Simulation summary

Crystal; Case; Method; Remark; Thermodynamic transition level ε(+6/+5) relative to the valence band maximum of amorphous In2O3 [eV]
O vacancy decorated with NH near the interface of amorphous HfO2 on amorphous In2O3; distance from interface 1 into the amorphous HfO2: 0.0 Å; TASK; "one site in one model; one charge is only metastable; the glass itself may hold the carrier; the passivant doesn't stay bonded at the defect; the defect moves or rebonds away from this site; includes a wider rearrangement of the stack; its depth differs with its charge; the same calculation in HSE06 missed its lab check"; -0.05